| compound | symmetry | case | method | remark | result |
|---|---|---|---|---|---|
| amorphous ternary oxide containing indium and zinc in a mole ratio of 5 to 1 | - | Zn atom (bonded to 5 O; 2.88 Å from the defect) at an O vacancy (charge 0; the missing O was bonded to 3 In; nearest metals In at 1.5 Å, In at 1.9 Å, In at 2.7 Å, In at 2.8 Å and Zn at 2.9 Å) | r2SCAN | not checked against measurements; a learned potential made the glass; with the core hole its sign may differ | initial-state Zn 1s core-level shift (CLS) from the mean Zn binding energy in the defect-free film 0.11 eV; initial-state ΔBE(Zn 1s) vs. the same atom without the defect 0.15 eV |
| α-Al2O3 | R-3c | Ca on Al's site next to Hf on Al's site, charge +2, spin 1, about C1 symmetry, nucleus: Al with 6 O at 1.79 to 2.16 Å, 5.86 Å from the atom with the most spin | r²SCAN on HSE06 geometries | - | ²⁷Al CQ -6.95 MHz; Voronoi spin population of the atom -0.005 electrons |
| formation of Co(CH2CHCH)(CO)3* and H* from Co(CH2CHCH2)(CO)3* on the Co/Si-terminated CoSi(100) slab with Cl preadsorbed at an areal density of 6.4 nm⁻² | - | slab area 1.56 × 10⁻¹⁴ cm² per cell | harmonic transition-state theory on optB88-vdW//rev-vdW-DF2 | the same calculation in rev-vdW-DF2 missed its lab check on clean surfaces' barriers; the barrier may be too high, as the path starts above the reactants' lowest state; the surface itself rearranges; the layer rearranges into a higher form than its reference, and a lower one may exist; any barrier to entering the layer is left out; may be too fast, as any rise to the separated fragments isn't counted | log10 of the probability of reaction per impinging gas molecule at 300 °C, provided the layer does not block it -6.8 |
| the aqueous cleavage of the Si-N bond of Si(NH2)2(OH)-NH2 (a cluster model of silicon nitride) by F⁻ with NH4⁺ | - | 3 further explicit waters, etchant at 1 mol/L, its parts already together, associative path | LC-ωPBE-D3(BJ)/SMD//B3LYP-D4 | this method missed its lab check | G(reactant complex) − G(separated reactants) at 25 °C 11.8 kJ/mol; Gibbs free energy of the first transition state (Si-F bond formation) relative to the separated reactants at 25 °C 34.1 kJ/mol; ΔG(INT) vs. separated reactants (adduct, 25 °C) -17.6 kJ/mol; ΔG‡(TS2) with respect to the separated reactants for Si–N bond scission at 25 °C 10.6 kJ/mol; free energy of the product complex with respect to the isolated reactants at 25 °C -54.7 kJ/mol |
| low quartz (SiO2) | - | Na_i–Zr_Si complex, charge 0, spin 1/2, about C1 symmetry, nucleus: O with 1 Si at 1.58 Å and 1 Zr at 1.98 Å, 1.98 Å from the atom with the most spin | PBEsol on HSE06 geometries | this charge is never the stable one | isotropic ¹⁷O HFCC 1.40 MHz; ¹⁷O dipolar hyperfine coupling T (A∥ = a_iso + 2T) -2.54 MHz; ¹⁷O quadrupole coupling constant -2.46 MHz; Voronoi spin population of the atom 0.036 electrons |
| initially clean rutile TiO2(110) with 5.2 O atoms per nm² each replaced by 2 Br atoms | - | periodic surface cell, 1.15 nm² in area | r²SCAN+rVV10 | a rebuilt layer, which a real surface needn't reach; sensitive to the slab's thickness | initial mean Bader charge on lifted surface Ti with 4 bonds to added Br 2.34 e; average Bader charge after modification on lifted surface Ti bonded to 4 added Br 2.06 e; average length on the unmodified surface of the back bonds to O that stay intact, for surface Ti later lifted and bonded to 4 added Br 1.920 Å; mean intact Ti–O back-bond length after modification for a raised surface Ti atom bound to 4 added Br 1.953 Å |
| initially clean (10-10) surface of GaN after 1.0 N per nm² have each been replaced by 3 F | - | periodic surface cell, 0.99 nm² in area | r²SCAN+rVV10 | - | average Bader charge, before surface modification, on surface Ga atoms that receive 1 added F 1.62 e; Q_Bader (mean, after modification) of surface Ga bonded to 1 added F 1.78 e; avg. Ga-N back bond length, surface before modification, intact bonds, surface Ga with 1 added F 1.919 Å; avg. Ga-N back bond length, modified surface, intact bonds, surface Ga with 1 added F 1.934 Å |
| Mo2C | Pbcn | B migration by the interstitial mechanism, at the highest saddle for diffusion in three dimensions, B next to 1 C and 2 Mo | r2SCAN | - | ħω of B (softer of two modes perpendicular to the path, fixed host) 88 meV; upper local-mode energy ħω_⊥ of boron transverse to the path (frozen host) 121 meV |